Computed values

Q: What does r²SCAN give for Cl at the coincidence interface of Ru(0001) with Al-terminated α-Al2O3(0001) (1 solute per 0.76 nm², 3:1 surface unit cell match, twist angle 30°, Al₂O₃ strain -1.6% and -1.6%) (remark: this method missed its lab check; an idealized interface, with no sites tried inside the Al2O3; the cell's two interfaces act on each other across the thin layer; a lower structure may exist)?
A: The Δ(2γ_int) per solute atom in the Rice-Wang model, solute on the Ru fracture surface (negative = embrittling) is -4.60 eV and the solute-induced change in work of separation, with the solute on the Ru side after fracture is -0.97 J/m2.